Calculated properties

When the aqueous cleavage of the Si-N bond of Si(NH2)2F-NHSiH3 (a cluster model of silicon nitride) by H2PO4⁻ (3 further explicit waters, etchant at 1 mol/L, associative path) is calculated with r2SCAN-D4/SMD//B3LYP-D4 (remark: this method missed its lab check; probably overstates the barrier, as another protonated group would leave first; rough, as its top isn't a saddle; B3LYP-D4 and ωB97M-V disagree, so the saddle may be misplaced; ωB97M-V's Si-N barriers are far below those from measured etch rates), the maximum Gibbs energy rise from the reactants or any on- or off-path minimum to a later transition state at 25 °C is 59.1 kJ mol⁻¹ and the lg(k/s⁻¹) per bond from Eyring theory at 25 °C and c(etchant) = 1 mol/L is 2.4.

When Ca-Nb codoped zincblende GaN with 33.3% and 16.7% of the cations replaced, respectively (fully relaxed Ga<sub>24</sub>Ca<sub>16</sub>Nb<sub>8</sub>N<sub>48</sub> supercell, one special quasi-random structure) is calculated with PBEsol (remark: not checked against measurements), the unit-cell dimension a is 4.792 angstrom.